Simulation summary

Crystal & Space group & Case & Method & Remark & E_f [eV/atom] & experiment \\
\hline
W2Co2CS & No. 31 & - & r²SCAN & doubtful: it includes the strain energy of another functional's geometry & 0.24 & - \\
In2GaAlN4 (indium gallium aluminum nitride) & No. 39 & - & PW91 & doubtful: it includes the strain energy of another functional's geometry & -0.42 & - \\
Ga5Al3As8 & P3m1 & P3m1 order with 38% unlike pairs & PET-MAD-S 1.6 (machine-learned potential) & - & -0.50 & - \\
Cd4ZnS3Te2 & No. 107 & - & LDA & - & -0.37 & - \\
indium monosulfide & No. 187 & - & r2SCAN+D3(BJ) & - & -0.76 & InS (Pnnm): formation enthalpy -138.1 kJ/mol, or -0.7157 eV/atom (298.15 K) \\
Cd7HgS8 & Cm & - & SevenNet-0 (machine-learned potential) & - & -0.57 & - \\
Zn2HfSiO6 & No. 146 & - & PBE & - & -2.32 & - \\
Pb2CoCdO4 (lead cobalt cadmium oxide) & No. 123 & - & r²SCAN & doubtful: it includes the strain energy of another functional's geometry & -0.91 & - \\
Ca3LaGe8 (calcium lanthanum germanide) & No. 115 & - & PBE+D3 & doubtful: it includes the strain energy of another functional's geometry & -0.48 & - \\
intermetallic MnFeCo2 & No. 35 & - & optB88-vdW & doubtful: it includes the strain energy of another functional's geometry & 0.08 & - \\
In4Ga4SSe7 & No. 156 & - & vdW-DF-cx & doubtful: it includes the strain energy of another functional's geometry & -0.49 & - \\
VFePt3Ni3 & P-4m2 & - & PBE & - & -0.28 & - \\
Ca2YTaF12 (calcium yttrium tantalum fluoride) & No. 21 & - & PBEsol & - & -3.71 & - \\
ScH2F & No. 123 & - & PBEsol & - & -1.42 & - \\
IrPtSi2 (iridium platinum silicide) & No. 31 & - & LAK & doubtful: it includes the strain energy of another functional's geometry & -0.71 & - \\
FeCoB2 & Pmc21 & - & PBE & - & -0.36 & - \\